Calculated properties

r²SCAN+rVV10 predicts that a surface Rh atom (bonded to 9 Rh, and to Ta of the adsorbate; level with the adsorbate-free surface's top heavy atom) beside intact adsorbed TaF5 on bare Rh(111) (coverage 1.01 per nm²) has a shortest bond length Rh-Rh of 2.66 Å, a longest bond length Rh-Rh of 2.71 Å and a bond length Rh-Ta (to the adsorbate) of 2.65 Å.